We ran MACE-MPA-0+D3(BJ) (machine-learned potential) on LiO2Cl (#63) and found that its E_form is -0.9 eV atom⁻¹. When MgSn4S2Te3 (I4/mmm) is calculated with r2SCAN meta-GGA, the E_form is -0.4 eV atom⁻¹. When Zr3Ru3Ge2Si (#189) is calculated with HSE06 hybrid DFT, the E_form is -1.0 eV atom⁻¹. We ran MS1 on hafnium titanium nitride (Hf2TiN) (#65) and found that its E_form is -0.8 eV atom⁻¹. We ran GAM on Sn4C2AsSe (P-6m2) and found that its E_form is 0.9 eV atom⁻¹. When intermetallic RbK4CuBi2 (#166) is calculated with PBEsol+D3, the E_form is -0.3 eV atom⁻¹. When intermetallic MgY3Sn2 (#123) is calculated with vdW-DF2, the E_form is -0.4 eV atom⁻¹. We ran GGA-PBEsol on barium strontium gold silicide (BaSr3Au4Si4) (#12) and found that its E_form is -0.6 eV atom⁻¹. When copper cadmium selenide (Cu2CdSe4) (#88) is calculated with vdW-DF-cx, the E_form is -0.1 eV atom⁻¹. We ran GGA-PBEsol on strontium lithium selenide (SrLi2Se2) (#15) and found that its E_form is -1.5 eV atom⁻¹. When intermetallic Mo4AlSn (#97) is calculated with MS1, the E_form is 0.3 eV atom⁻¹. We ran r2SCAN meta-GGA on yttrium copper phosphide (YCu3P2) (#164) and found that its E_form is -0.7 eV atom⁻¹. We ran PET-OMat-S (machine-learned potential) on RuCo2IrRh2Al6 (Pmm2) and found that its E_form is -0.8 eV atom⁻¹. We ran RPA@r2SCAN on Ta2GaC (R-3m) and found that its E_form is -0.5 eV atom⁻¹. When Zr3N4 (R-3m) is calculated with LAK (remark: doubtful: it includes the strain energy of another functional's geometry), the E_form is -1.7 eV atom⁻¹. When Ga2Al2B3Sb7 (R3m) is calculated with MACE-MPA-0 (machine-learned potential), the E_form is 0.2 eV atom⁻¹.